Simulation summary

[r2SCAN meta-GGA] Au5CuSc6 (Cmmm, #65): ħω_p (intraband, unscreened) = 4.46 eV, minimum unscreened plasma energy over polarizations = 4.16 eV, first (lowest) plasmon energy = 12.16 eV, LSPR quality factor −ε′/ε″ (λ = 633 nm) = 0.55, solar energy absorption of an opaque layer = 41 %, daylight transmittance of a 10 nm film = 59 %
[r2SCAN meta-GGA] BiS4Sc8 (I4/m, #87): ε″ (interband, 3 eV) = 8.3, ε″ (interband, 5 eV) = 5.1
[r2SCAN meta-GGA] CrNa3Np2S6 (C2/m, #12): magnetisation μ0M = 0.48 T
[r2SCAN meta-GGA] ScMgGa (P63/mmc) (remark: metallic, and in good metals electrons carry most of the heat): Pugh's ratio B/G = 1.40, longitudinal sound velocity vL = 5.82 km/s, transverse sound velocity = 3.52 km/s, mean sound velocity vm = 3.89 km/s, Debye temperature = 433 K, κ_min = 1.0 W/m-K
[r2SCAN shifted to the HSE06 gap] MgV4S8 (P-1): static refractive index n(0) = 3.41, ε∞ = 11.6, real refractive index (589 nm) = 3.70, long-wavelength Δn = 0.942, birefringence Δn at 589 nm = 1.236, E_onset (direct absorption, α = 1/μm) = 1.11 eV
[HSE06 hybrid DFT] Ba2BiEuNa3Sb2 (Amm2, #38): calculated electronic band gap = 1.18 eV
[r2SCAN meta-GGA] Ba2PdZn6 (P-3m1, #164): mean atomic volume = 23.2 Å³ per atom
[r2SCAN meta-GGA] Ir5La2Rh2 (R-3m, #166), Mössbauer hyperfine parameters of 193Ir: mean IS (vs. metallic Ir) = 1.21 mm/s
[r2SCAN+U+rVV10] Br4F2Rb2W (C2/m, #12): effective mass of electrons along the crystallographic a axis = 10 m_e, electron effective mass along b = 24 m_e
[r2SCAN+U] CoNi2O24P6V3 (P1, #1): magnetisation μ0M = 0.11 T
[HSE06 hybrid DFT] Cl9Cu2K3Mg (P-3m1, #164): calculated lowest direct bandgap = 1.07 eV
[r2SCAN+rVV10] CuKSe3 (C2/c, #15): free-carrier plasma frequency = 2.78 eV, root-mean-square Fermi velocity = 5.91 ×10⁵ m/s, product of electrical resistivity ρ and carrier mean free path λ = 39.9 ×10⁻¹⁶ Ω m², ωp,min = 1.39 eV, largest intraband plasma frequency = 4.19 eV, figure of merit ρλ along the optimal transport axis = 18.6 ×10⁻¹⁶ Ω m²
[r2SCAN meta-GGA] AgF6MgSc (P-31c, #163): mean net atomic charge of Ag from Bader analysis = 0.83 e, mean net atomic charge of Mg from Bader analysis = 1.79 e, mean net atomic charge of Sc from Bader analysis = 2.24 e, mean net atomic charge of F from Bader analysis = -0.81 e
[r2SCAN meta-GGA] CoIrMnW (Pmmm, #47): volume-normalised absorption cross-section of a small spherical particle in water over 400–700 nm = 7.7 μm²/μm³, volume-normalised absorption cross-section of a small spherical particle in water over 700–1350 nm = 3.0 μm²/μm³
[r2SCAN meta-GGA] CaO4PdSc (C2/c, #15): electron DOS mass mde = 1.6 m_e, NC (300 K) = 5.2e+19 per cm³, energy separation to the next conduction band of the same spin = 1.06 eV, mh* = 7.7 m_e, hole DOS effective mass = 13 m_e, 300 K effective density of valence-band states NV = 1.1e+21 per cm³
[r2SCAN+rVV10] C5H8N2O3 (P21, #4): average volume of carbon atoms by Bader partitioning = 6.3 Å³, average volume of hydrogen atoms by Bader partitioning = 4.6 Å³, average volume of oxygen atoms by Bader partitioning = 17.2 Å³, average volume of nitrogen atoms by Bader partitioning = 13.1 Å³
[r2SCAN meta-GGA] TeTi2 (I4/mmm, #139): free-carrier plasma frequency = 4.30 eV, root-mean-square Fermi velocity = 4.45 ×10⁵ m/s, product of electrical resistivity ρ and carrier mean free path λ = 12.1 ×10⁻¹⁶ Ω m², ωp,min = 4.02 eV, largest intraband plasma frequency = 4.82 eV, figure of merit ρλ along the optimal transport axis = 10.3 ×10⁻¹⁶ Ω m²
[HSE06 hybrid DFT] Pt3Se8V2 (Pbam, #55): calculated electronic band gap = 0.80 eV
[r2SCAN meta-GGA] CuO8S2Tl (P-3, #147): modulus of the Cu atomic spin moment with SO coupling = 1.04 Bohr magnetons, total spin moment M_spin with spin–orbit coupling (SOC) = 2.00 μB per formula unit
[r2SCAN meta-GGA] CaZnTi2O6 (C2/c): hole mass 4° off the bc-plane normal = 1.6 m_e, mh* (4° from c) = 8.6 m_e, mh* along b = 8.6 m_e
[GW (G₀W₀@r2SCAN)] orthorhombic O3PbZr: calculated lowest direct bandgap = 4.20 eV, Z_VBM = 0.77, quasiparticle weight at the conduction band minimum = 0.83, bandgap calculated with spin–orbit coupling (SOC) = 3.91 eV, calculated smallest same-k valence-to-conduction gap with SOC = 3.91 eV
[r2SCAN meta-GGA] Ca2NZn (Cmcm, #63): avg. Im ε_inter for λ from 800 to 2500 nm = 11
[r2SCAN+rVV10] BaZr4S8 (R-3m): reflectivity for light of wavelength 450 nm = 35 %, reflectivity for light of wavelength 550 nm = 25 %, reflectivity for light of wavelength 633 nm = 17 %, reflectivity for light of wavelength 650 nm = 16 %
[r2SCAN meta-GGA] AlZr4Se8 (F-43m): Al 3p contribution to N(EF) in states per eV per Al atom = 0.006, Zr 4d contribution to N(EF) in states per eV per Zr atom = 1.02, Se 4p contribution to N(EF) in states per eV per Se atom = 0.081
[r2SCAN+U] Li4CuP6O18 (P1): average volume of lithium atoms by Bader partitioning = 3.4 Å³, average volume of copper atoms by Bader partitioning = 12.1 Å³, average volume of phosphorus atoms by Bader partitioning = 2.9 Å³, average volume of oxygen atoms by Bader partitioning = 17.6 Å³
[r2SCAN meta-GGA] Ti4NbN2 (R-3m): magnitude of e²qQ/h at the N site = 0.089 MHz, highest N NQR frequency = 0.067 MHz
[r2SCAN + SOC] BaBiK (P63/mmc, #194): valence-band spin splitting Δv = 0.00 meV, spin-splitting parameter α of the valence band = 0.00 eV Å, CB spin splitting = 0.00 meV, linear spin-splitting coefficient of the conduction band = 0.00 eV Å
[r2SCAN meta-GGA] Li2BaCd2Ge2 (R-3m): avg. Im ε_inter for λ from 800 to 2500 nm = 11
[r2SCAN shifted to the HSE06 gap] CaCuO2 (Cmcm, #63): calculated blueshift of the absorption onset from the bandgap = 0.16 eV, E_onset (direct absorption, α = 10/μm) = 3.78 eV, 589 nm absorption coefficient due to k-conserving transitions = 0.00 per μm, ideal solar cell efficiency for a 0.5 μm thick absorber with direct absorption only = 0.6 %
[r2SCAN meta-GGA] Pd5Rh4Si4 (I4/m, #87): width of the photon-energy range with hyperbolic dispersion = 0.00 eV, avg. Im ε_inter for λ from 800 to 2500 nm = 45
[r2SCAN+rVV10] C11H8BrN3O (P-1): number of electrons in occupied 2p states per C atom = 2.6, carbon 2p band centre (filled states only, valence band top at zero) = -5.25 eV, number of electrons in occupied 1s states per H atom = 0.6, hydrogen 1s band centre (filled states only, valence band top at zero) = -6.33 eV, number of electrons in occupied 2p states per O atom = 4.6, oxygen 2p band centre (filled states only, valence band top at zero) = -3.41 eV
[r2SCAN+rVV10] Tl3Bi2PuTe6 (C2/m): me* = 10.00 m_e